Simulation summary

a-InGaZnO<sub>4</sub> model prepared by cooling at 270 K/ps, O atom (bonded to 2 Ga and 1 Zn at 1.83 to 1.96 Å), quenched sample no. 3, free of defects by HSE06 on r2SCAN geometries (remark: such values missed their lab check; a learned potential made the glass) => ¹⁷O quadrupole coupling C_Q (eQV_zz/h) 5.21 MHz